Calculated properties

Q: What does r²SCAN give for Au2AgNiIn2 (C2) (+2% biaxial strain in the (010) plane)?
A: The lowest optical phonon at the zone centre (negative if imaginary) is 34.13 cm⁻¹.

Q: What does PBEsol give for ThSF<sub>2</sub> (Pmmn)?
A: The lowest optical phonon at the zone centre (negative if imaginary) is 70.18 cm⁻¹.

Task: estimate the PBEsol result for Ni<sub>8</sub>Sn (I4/mmm).
Answer: lowest optical phonon at the zone centre (negative if imaginary) 142.3 cm⁻¹

Task: estimate the r²SCAN result for YbWO4 (Cmmm).
Answer: lowest optical phonon at the zone centre (negative if imaginary) -87.79 cm⁻¹